Computed values

crystal  case  theory  magnetic moment within the CuS's atomic spheres (at 118.97 fs) [μB]  magnetic moment within the CuS's atomic spheres (at 146.37 fs) [μB]  magnetic moment within the CuS's atomic spheres (at 176.28 fs) [μB]
initially adsorbate-free Cu(111) slab with S added at an areal density of 1.5 nm⁻²  recoil ejection of CuS from the surface, CuS with its shared ligands kicked outward normal to the surface, its Cu bonded to 9 surface Cu atoms and its S atoms making 2 bonds to surface Cu, Cu 1.60 Å under the uppermost atom, 0.66 nm², 0 K, one run at 9.019 eV recoil  r2SCAN molecular dynamics  0.37  0.40  0.50